| formula | symmetry | case | method | remark | Voronoi atomic spin population ρ [electrons] |
|---|---|---|---|---|---|
| orthorhombic hafnium(IV) oxide (HfO2) | Pca21, orthorhombic | complex formed by hafnium-site titanium and hydrogen at an interstitial site (Ti_Hf–H_i), charge -2, spin 1/2, about C1 symmetry, nucleus: Hf with 7 O at 2.05 to 2.29 Å, 3.39 Å from the atom with the most spin | DD-PBE0 on HSE06 geometries | the electron may be partly the host's own | 0.003 |
| 4H-carborundum | - | complex formed by carbon-site boron and carbon-site chlorine (BC–ClC), 4H polytype, charge -1, spin 1/2, on the hexagonal site of C and the quasi-cubic site of C, about C1 symmetry, nucleus: Si with 4 C at 1.89 to 1.90 Å and 1 Si at 2.65 Å, 2.65 Å from the atom with the most spin | PBEsol on HSE06 geometries | - | 0.052 |
| wurtzite aluminium nitride | P63mc, hexagonal | complex formed by aluminum-site magnesium and aluminum-site titanium (MgAl–TiAl), charge -1, spin 1/2, about Cs symmetry, nucleus: Ti with 4 N at 1.90 to 2.09 Å, part of the defect and with the most spin | r²SCAN on HSE06 geometries | - | 0.850 |
| monoclinic zirconium(IV) oxide | - | complex formed by zirconium-site tantalum and an oxygen vacancy (TaZr–VO), charge 0, spin 1/2, on the O site with 4 Zr at a mean 2.21 Å, about C1 symmetry, nucleus: Zr with 7 O at 2.05 to 2.27 Å, 3.42 Å from the atom with the most spin | DD-PBE0 on HSE06 geometries | - | 0.009 |